| Crystal | Space group | Case | Functional | Remark | Result | observed |
|---|---|---|---|---|---|---|
| Pb2SrTe3 | #164 | - | OFR2 | - | hole mass (harmonic mean over directions) 0.256 m_e | - |
| In2S3 | #167 | +5.4% shear deformation between [11-20] and [1-100] | DFT-LDA | doubtful: the gap is so narrow that the bands may be inverted | hole mass (harmonic mean over directions) 0.613 m_e | - |
| GeLi2Se4Sr | #121 | P = 1 GPa | r2SCAN meta-GGA | - | hole mass (harmonic mean over directions) 0.638 m_e; median energy of the optical transitions 5.950 eV | - |
| OZn | #156 | - | r2SCAN meta-GGA | - | hole mass (harmonic mean over directions) 0.575 m_e; median energy of the optical transitions 8.003 eV | OZn (P63mc): hole mass 0.59 m_e (overall value) |
| BrClO8Sb4Sc2 | #139 | - | GGA-PBEsol | - | hole mass (harmonic mean over directions) 0.643 m_e; shear modulus (Hill average) 51.72 GPa; Young's modulus (Hill average) 130.0 GPa; elastic constant C11 284.1 GPa; elastic constant C12 42.28 GPa | - |
| La2LiNbO6 | #14 | under uniaxial strain of +1% in the [001] direction | optB88-vdW | doubtful | hole mass (harmonic mean over directions) 2.546 m_e | - |
| AlLaOSi | #186 | P = 7.5 GPa | mTASK | - | hole mass (harmonic mean over directions) 0.876 m_e | - |
| BiNbO4 | P-1 | +1% biaxial strain in the (010) plane | r2SCAN meta-GGA | - | hole mass (harmonic mean over directions) 1.490 m_e; energy relative to the unstrained cell 1.216 meV/atom; mean in-plane stress, positive in tension 1.754 GPa | - |